Computed values

rev-vdW-DF2//r2SCAN+rVV10 gives the reaction O-H* + MoCp2H2 → O-MoH(C5H5)2* + H2 (MoCp2H2 = bis(cyclopentadienyl)dihydridomolybdenum) on amorphous SiO2 with 4.1 OH per nm² (1.45 nm² cell) (remark: r2SCAN+rVV10 missed its lab check on barriers; a higher saddle may lie on the way; one patch of a glass that a learned potential made; the reference surface relaxed to a lower form; the slab has a lower form; the surface rearranged as it relaxed) an apparent activation energy relative to the separated reactants of 0.21 eV.
r2SCAN+rVV10 predicts that the reaction [C2H3O2]* + Mo(CO)6 → [C2H3O2]Mo(CO)5* + CO at a full inhibitor layer of acetic acid (bound by AcOH + OH* → C2H3O2* + H2O; 5.4 per nm²) on amorphous Al2O3 with 7.2 OH per nm² (1.11 nm² cell) (remark: not checked against measurements; one patch of a glass that a learned potential made; the reference layer relaxed to a lower form; the slab has a lower form) has an apparent activation energy relative to the separated reactants of 0.72 eV, an activation barrier from the adsorbed state of 1.29 eV, a reaction energy with the products still adsorbed, referenced to the separated reactants of 0.16 eV and an E(separated products) − E(separated reactants) of 0.33 eV.
HSE06-D3(BJ)//r2SCAN+rVV10 gives the reaction O-H* + HfCp(NMe2)3 → O-Hf(C5H5)(NMe2)2* + HNMe2 (HfCp(NMe2)3 = (cyclopentadienyl)tris(dimethylamido)hafnium) at a full inhibitor layer of trichloro(propyl)silane (bound by Si(nPr)Cl3 + H* → SiC3H7Cl2* + HCl; 2.5 per nm²), less one molecule per cell, on a-HfO2 with an OH site density of 6.7 sites/nm² (A = 1.19 nm² per cell) (remark: not checked against measurements; a surface atom is drawn up, over an unknown barrier; from a constrained structure, not a true saddle; one patch of a glass that a learned potential made; the top may be a constrained point on the way into the layer) an apparent activation energy relative to the separated reactants of 0.36 eV and an inhibitor-induced shift in transition-state energy (inhibited minus uninhibited surface, each at its best site) of 2.11 eV.
rev-vdW-DF2//r2SCAN+rVV10 gives the reaction Hf(NMe2)4 → Hf(NMe2)3* + NMe2* (Hf(NMe2)4 = tetrakis(dimethylamido)hafnium) at a full inhibitor layer of butylphosphonic acid (bound by BuPO3H2 → PC4H10O3* + ½ H2; 5.7 per nm²) on Ru(0001) (clean surface) (A = 1.57 nm² per cell) (remark: not checked against measurements; a structure isn't fully relaxed; a surface atom is drawn up, over an unknown barrier; from a constrained structure, not a true saddle; the reference layer relaxed to a lower form) an apparent activation energy relative to the separated reactants of 5.72 eV, an activation barrier from the adsorbed state of 6.28 eV and an inhibitor-induced shift in transition-state energy (inhibited minus uninhibited surface, each at its best site) of 8.28 eV.
optB88-vdW//r2SCAN+rVV10 gives the reaction HfCp(NMe2)3 → Hf(C5H5)(NMe2)2* + NMe2* (HfCp(NMe2)3 = (cyclopentadienyl)tris(dimethylamido)hafnium) on W(110) (clean surface) (A = 1.13 nm² per cell) (remark: r2SCAN+rVV10 missed its lab check on barriers; crowded by its periodic images) an apparent activation energy relative to the separated reactants of -2.23 eV.
PBE0-D3(BJ) on r2SCAN+rVV10 geometries predicts that the reaction Si-Si + H2 → Si-H + H-Si of one molecule with one Si-Si bond in silicon (amorphous, hydrogenated, 10 at.% H, cell formula H12Si108) (at a 2.44 Å bond chosen as representative, where the Si under attack is bound to 4 Si and the departing Si to 4 Si, the latter's back bonds at 99°, 107° and 132° to the bond) (remark: barely checked against measurements; a learned potential made the glass; other bonds change too; some cells of the glass have a lower form; probably about 0.2 eV too low, to judge by coupled cluster on molecules; the highest of 4 saddles) has a TS energy (relative to the isolated molecule and bare glass) of 2.44 eV.
HSE06-D3(BJ)//r2SCAN+rVV10 gives the reaction Mo(CO)6 → Mo(CO)5* + CO at a full inhibitor layer of acetylacetone (enol) (bound by Hacac + NH2* → C5H7O2* + NH3; 3.4 per nm²), less one molecule per cell, on a-Si3N4 with 4.3 NH2/nm² and 4.3 NH/nm² (A = 1.16 nm² per cell) (remark: not checked against measurements; from a constrained structure, not a true saddle; its edge-sharing tetrahedra may be unusually reactive; one patch of a glass that a learned potential made; the slab has a lower form) an apparent activation energy relative to the separated reactants of 1.48 eV, an activation barrier from the adsorbed state of 2.10 eV and an inhibitor-induced shift in transition-state energy (inhibited minus uninhibited surface, each at its best site) of 0.99 eV.
optB88-vdW//r2SCAN+rVV10 predicts that the reaction Ru(dmbd)(CO)3 → Ru(dmbd)(CO)2* + CO* (Ru(dmbd)(CO)3 = tricarbonyl(2,3-dimethylbutadiene)ruthenium) at a full inhibitor layer of pyridine (bound by pyridine → C5H4N* + ½ H2; 4.5 per nm²), less one molecule per cell, on clean TiN(100) surface (A = 1.78 nm² per cell) (remark: not checked against measurements) has an apparent activation energy relative to the separated reactants of 0.83 eV, an inhibitor-induced shift in transition-state energy (inhibited minus uninhibited surface, each at its best site) of 1.67 eV and a reaction energy with the products still adsorbed, referenced to the separated reactants of -0.04 eV.
HSE06-D3(BJ)//r2SCAN+rVV10 predicts that the reaction [C6H6N]* + MoO2Cl2 → Cl* + [C6H6N]MoO2Cl at a full inhibitor layer of aniline (bound by aniline + OH* → C6H6N* + H2O; 4.3 per nm²), less one molecule per cell, on a-InGaZnO4 with an OH site density of 6.9 sites/nm² (A = 1.16 nm² per cell) (remark: not checked against measurements; an unconfirmed saddle; one patch of a glass that a learned potential made; the slab has a lower form) has an apparent activation energy relative to the separated reactants of -0.36 eV and an activation barrier from the adsorbed state of 0.86 eV.
r2SCAN+rVV10 gives the reaction MoCl5 → MoCl5* (between the inhibitors) at a full inhibitor layer of acetic acid (bound by AcOH → C2H3O2* + ½ H2; 6.7 per nm²), less one molecule per cell, on bare Cu(111) (1.48 nm² cell) (remark: not checked against measurements; the inhibitors move aside, over an unknown barrier; the top may be a constrained point on the way into the layer) an apparent activation energy relative to the separated reactants of -1.36 eV.
ωB97M-V//r2SCAN+rVV10 predicts that the reaction HfCp(OMe)3 → HfC8H14O3(H)* (in which the surface's O-H bond parts, with what it took from the surface in brackets; HfCp(OMe)3 = (cyclopentadienyl)trimethoxohafnium) on a-Ta2O5 with an OH site density of 4.7 sites/nm² (A = 1.27 nm² per cell) (remark: r2SCAN+rVV10 missed its lab check on barriers; from a constrained structure, not a true saddle; one patch of a glass that a learned potential made; the slab has a lower form) has an apparent activation energy relative to the separated reactants of -2.15 eV.
PBE0-D3(BJ) on r2SCAN+rVV10 geometries predicts that the reaction Si-O + HF → Si-F + H-O of one molecule with one Si-O bond in OSG network (SiCOH) of composition Si27C18O45H54 with 1.5 silicon atoms per CH3 group (3-bond average, typical sites) (remark: barely checked against measurements; the glass is a bond-switching model; probably about 0.2 eV too low, to judge by coupled cluster on molecules) has a TS energy (relative to the isolated molecule and bare glass) of 1.07 eV and an Ea (from the molecule's lowest state next to the bond) of 1.19 eV.
r2SCAN+rVV10 predicts that the reaction Si-Si + HF → Si-F + H-Si of one molecule with one Si-Si bond in non-crystalline SiOₓ of composition x = 1.5 (Si44O66 cell) (at one 2.37 Å bond picked for a low product, with the attacked Si bonded to 3 O and 1 Si, and the leaving Si to 2 O and 2 Si at angles of 99°, 109° and 117° to the bond) (remark: barely checked against measurements; the glass is a bond-switching model; other bonds change too; probably about 0.2 eV too low, to judge by coupled cluster on molecules) has a TS energy (relative to the isolated molecule and bare glass) of 1.38 eV and an Ea (from the molecule's lowest state next to the bond) of 1.72 eV.
optB88-vdW//r2SCAN+rVV10 predicts that the reaction Mo(NtBu)2(NMe2)2 → Mo(NtBu)(NMe2)2* + NtBu* (Mo(NtBu)2(NMe2)2 = bis(tert-butylimido)bis(dimethylamido)molybdenum) at a full inhibitor layer of ethanol (bound by EtOH → C2H5O* + ½ H2; 5.9 per nm²), less one molecule per cell, on Mo(110) (clean surface) (A = 1.54 nm² per cell) (remark: not checked against measurements; a higher saddle may lie on the way; a lower path may exist; from a constrained structure, not a true saddle; the reference layer relaxed to a lower form) has an apparent activation energy relative to the separated reactants of 3.13 eV, an activation barrier from the adsorbed state of 4.11 eV and an inhibitor-induced shift in transition-state energy (inhibited minus uninhibited surface, each at its best site) of 7.35 eV.
HSE06-D3(BJ)//r2SCAN+rVV10 gives the reaction O-H* + HfCl4 → O-HfCl3* + HCl (first ligand exchange) on hydroxylated ZrO2 (monoclinic) (-111), 4.5 bridging OH/nm^2 (A = 1.33 nm² per surface cell) (remark: r2SCAN+rVV10 missed its lab check on barriers) a TS energy vs. separated reactants of -2.65 eV, a reverse activation barrier with an intermediate as starting state of 1.03 eV and an effective energy barrier including the desorption step (largest climb from any state to any later state) of 1.38 eV.
r2SCAN+rVV10 gives the reaction Si-H + H2O → Si-OH + H2 of one molecule with one Si-H bond in Si40C44H60 model of a-SiC:H at 42 at% H (single representative bond, r = 1.48 Å, attacked Si: r(Si-H) = 1.48 Å, r(Si-C) = 1.87/1.89/1.90 Å, leaving H: bound to 1 Si) (remark: barely checked against measurements; the glass is a bond-switching model; other bonds change too; probably about 0.2 eV too low, to judge by coupled cluster on molecules) a TS energy (relative to the isolated molecule and bare glass) of 2.30 eV and an Ea (from the molecule's lowest state next to the bond) of 2.65 eV.